First-principles data

According to r²SCAN, Al3Zr5C (P63/mcm) has an imaginary part of the dielectric constant due to interband transitions at 3 eV of 11 and an imaginary part of the dielectric constant due to interband transitions at 5 eV of 7.6. At the r²SCAN level, Co3Fe (P4/nmm) shows an imaginary part of the dielectric constant due to interband transitions at 0.5 eV of 71, an imaginary part of the dielectric constant due to interband transitions at 0.75 eV of 27, an imaginary part of the dielectric constant due to interband transitions at 1 eV of 17, an imaginary part of the dielectric constant due to interband transitions at 1.25 eV of 9.7, an imaginary part of the dielectric constant due to interband transitions at 1.5 eV of 11 and an imaginary part of the dielectric constant due to interband transitions at 2 eV of 14. At the r²SCAN level, In2AgCu2MgY3 (Amm2) shows an imaginary part of the dielectric constant due to interband transitions at 0.5 eV of 56, an imaginary part of the dielectric constant due to interband transitions at 0.75 eV of 36, an imaginary part of the dielectric constant due to interband transitions at 1 eV of 30, an imaginary part of the dielectric constant due to interband transitions at 1.25 eV of 24, an imaginary part of the dielectric constant due to interband transitions at 1.5 eV of 20 and an imaginary part of the dielectric constant due to interband transitions at 2 eV of 21. According to r²SCAN, GaPt6Ba2Si (R-3m) has an imaginary part of the dielectric constant due to interband transitions at 0.5 eV of 51, an imaginary part of the dielectric constant due to interband transitions at 0.75 eV of 35, an imaginary part of the dielectric constant due to interband transitions at 1 eV of 25, an imaginary part of the dielectric constant due to interband transitions at 1.25 eV of 17, an imaginary part of the dielectric constant due to interband transitions at 1.5 eV of 20 and an imaginary part of the dielectric constant due to interband transitions at 2 eV of 18.